{"compound": "USe2Cl", "space_group": "Cmcm", "method": "r²SCAN+rVV10", "states at the Fermi level [per eV per atom]": 0.35}
{"compound": "Pt₃La₄", "space_group": "R3̄c, #167", "method": "r2SCAN", "interband ε2 (3 eV)": 7.8, "interband ε2 (5 eV)": 7.5}
{"compound": "PaOBr2", "space_group": "R3m", "method": "r²SCAN+rVV10", "absorption of a small sphere in water (400 to 700 nm) [μm²/μm³]": 0.73, "absorption of a small sphere in water (700 to 1350 nm) [μm²/μm³]": 10}
{"compound": "C₁₀H₈Ag₃ClN₂O₄S₂", "space_group": "C2/c, #15", "method": "r²SCAN+rVV10", "hole mass (at 10° from the normal to the ab plane) [m_e]": 1.2, "hole mass (at 10° from a) [m_e]": 2.2}
{"compound": "CaMgGe2O6", "space_group": "C2/c", "method": "r²SCAN shifted to the HSE06 gap", "refractive index at long wavelengths": 1.75, "electronic permittivity": 3.07, "refractive index at 589 nm": 1.77, "birefringence at long wavelengths": 0.047, "birefringence at 589 nm": 0.048, "Abbe number": 51}
{"compound": "Fe₅NbP₆O₂₄", "space_group": "P1, #1", "method": "r²SCAN+U", "volume [Å³/atom]": 12}
{"compound": "CuRhNi₆", "space_group": "Fmmm, #69", "method": "r2SCAN", "plasma frequency [eV]": 5.23, "rms Fermi velocity [×10⁵ m/s]": 3.30, "resistivity times mean free path [×10⁻¹⁶ Ω m²]": 8.14, "lowest plasma frequency [eV]": 5.17, "highest plasma frequency [eV]": 5.33, "resistivity times mean free path along best axis [×10⁻¹⁶ Ω m²]": 6.97}
{"compound": "AlAu₂Sc", "space_group": "P6₃/mmc, #194", "method": "r2SCAN", "field gradient Vzz (Sc) [×10²¹ V/m²]": -2.34, "field gradient's asymmetry (Sc)": 0.00, "quadrupole coupling size (Sc) [MHz]": 12.5, "highest NQR line (Sc) [MHz]": 2.67, "field gradient Vzz (Al) [×10²¹ V/m²]": 3.92, "field gradient's asymmetry (Al)": 0.00}
{"compound": "RbTl3Br8", "space_group": "C2/m", "method": "r²SCAN+rVV10", "band centre from the valence band top (filled shells, Br 4p) [eV]": -1.32}
{"compound": "Y3Cu2Ga7", "space_group": "Cmmm", "method": "r2SCAN", "field gradient Vzz (Cu) [×10²¹ V/m²]": -1.29, "field gradient's asymmetry (Cu)": 0.55, "quadrupole coupling size (Cu) [MHz]": 6.87, "highest NQR line (Cu) [MHz]": 3.60}
{"compound": "KBiVBr6", "space_group": "P-31c", "method": "r²SCAN+U+rVV10", "site moments (V) [μB]": 2.59}
{"compound": "SnCuF₅", "space_group": "C2/c, #15", "method": "r2SCAN", "volume [Å³/atom]": 15}